Simulation summary

r2SCAN+rVV10 gives CdSnP2 (101) with an AgGaSe2 (101) overlayer a work of separation of 0.89 J/m², a shortest distance across of 2.39 Å and an interface dipole of 0.52 eV.
r2SCAN+rVV10 gives P-3m1 TiTe2(0001) on F-43m GaAs(110) a shortest distance across of 3.41 Å and an interface dipole of 0.14 eV.
r²SCAN gives RhBi on a Si (100) substrate an interface energy of -0.51 J/m².
r²SCAN gives Rh2Ge on an AlGaN2 (000-1) substrate an interface energy of 2.15 J/m².
r2SCAN+rVV10 predicts that ferroelectric orthorhombic ZrO2 (110) with a rhombohedral GeTe (11-20) overlayer has a work of separation of 0.76 J/m², a shortest distance across of 1.89 Å and an interface dipole of 1.74 eV.
r2SCAN+rVV10 with HSE06 band edges predicts that P63/mmc Ti3Al(0001) on Fd-3m CoCr2O4(111) (remark: this method failed a lab check: a barrier's change between two metals on one substrate) has an electron barrier of 1.32 eV and a hole barrier of 2.53 eV.
r2SCAN+rVV10 predicts that hexagonal BN (0001) with a Mo2N (001) overlayer (remark: this method failed a lab check: work of separation) has a work of separation of 0.71 J/m².
r²SCAN predicts that crystalline Rh3Ti on amorphous ZrO2 with 4.5 O/nm² between them (remark: a learned potential made the glass) has a work function of the parted electrode of 5.010 eV and a unrelaxed work of separation of 3.133 J/m².